DFT results

* SiSeS (P-4m2): HSE06+D3(BJ) calculated energy band gap 1.33 eV
* C3H5NSe2 (P-1, triclinic): DD-r²SCANH calculated energy band gap 4.81 eV
* manganese(II) selenate (MnSeO4) (Cmcm, orthorhombic), -1.5% (001) biaxial strain: HSE06 calculated energy band gap 2.80 eV
* Li3AsSe4 (P-43m, cubic): LDA calculated energy band gap 0.00 eV
* MgCu2TiTe4 (I-42m, tetragonal): HSE06 calculated energy band gap 1.36 eV
* Sr2ZrPbO6 (I4/m, tetragonal): TM calculated energy band gap 2.65 eV
* MnAlB (Cmmm, orthorhombic): HSE06 calculated energy band gap 0.00 eV
* Mo5W4 (P-3m1, trigonal): OFR2 calculated energy band gap 0.00 eV
* La2Al2Pb3Ge (P3m1, trigonal), +1.6% [11-20] uniaxial strain: WC calculated energy band gap 0.00 eV
* ordered MgSn0.75Ge0.25Sb2 (P1, triclinic): TPSS calculated energy band gap 0.51 eV
* Mo3S4 (R-3, rhombohedral), +3% shear deformation between [11-20] and [0001]: r2SCAN calculated energy band gap 0.00 eV [experiment: unstrained Mo3S4 (Mo6PbS8 type, R-3): band gap 0 eV (a metal, no gap)]
* VSn2S6 (R-3): HSE06+D3(BJ) (remark: doubtful: a missing or small moment may come from starting with too little spin, or none) calculated energy band gap 0.00 eV